DFT results

ordered Ge₀.₆₂₅Si₀.₃₇₅ (space group P4̄m2, no. 115) was studied in rSCAN (remark: doubtful: it includes the strain energy of another functional's geometry), where its E_form equals 0.01 eV atom⁻¹.

Within LDA, Ir6Zn3Al2Ga (space group Immm) (+3.6% shear strain between [001] and [010]) is found to have a calculated energy gap of 0.00 eV.

Within MACE-MPA-0 (machine-learned potential), ZrPtGe (space group P-62m) is found to have a polycrystalline shear modulus in the Voigt-Reuss-Hill approximation of 63.03 GPa, a polycrystalline Young's modulus (Hill) of 166.9 GPa, a C11 of 231.8 GPa, a C12 of 118.1 GPa, a C13 of 131.7 GPa and a C33 of 198.2 GPa.

Within PET-MAD-S 1.6+D3(BJ) (machine-learned potential), Rb₂PdCl₃Br (space group Amm2, no. 38) is found to have a B0 of 14 GPa.

In4N3As (space group Pmm2) was studied in optB88-vdW, where its DOS near EF (about ±0.2 eV) equals 0.115 states/eV per atom.

GaAl4N5 (space group I-4) (at 2.5 GPa) was studied in r2SCAN, where its min. optical phonon freq. at Γ (imag. as negative) equals 255.2 cm-1, its average lattice thermal conductivity at room temperature equals 110.5 W/mK, its κL (⊥ c, 300 K) equals 113.9 W/mK, its c-axis lattice thermal conductivity at room temperature equals 103.8 W/mK and its average lattice thermal conductivity of the isotopically pure crystal at room temperature equals 114.6 W/mK.

Within PBEsol, Be2Cd2HgSe5 (space group R3m) is found to have a B0 of 57 GPa.

Within LAK, CdAs₂PbO₆ (space group R3, no. 146) is found to have a calculated smallest valence-to-conduction band gap at the same k-point of 1.403 eV.

Ag₃PS₄ (space group Pmn2₁, no. 31) (under biaxial strain of +1% in the (001) plane) was studied in r²SCAN+D3(BJ)-ATM, where its strain-induced change in total energy equals 1.114 meV/atom and its average of the two in-plane principal stresses (tension taken as positive) equals 0.877 GPa.

Within PBEsol, In3S2 (space group C2/m) is found to have a mean atomic volume of 23.8 Å³/atom.

orthorhombic Bi₂SiO₅ (space group Cmc2₁, no. 36) (sheared by +1.2% between the [001] and [010] axes) was studied in LDA, where its calculated energy gap equals 2.70 eV.

Within LDA, Al3NPAs (space group Imm2) is found to have a conduction-band effective mass of 0.16 mₑ.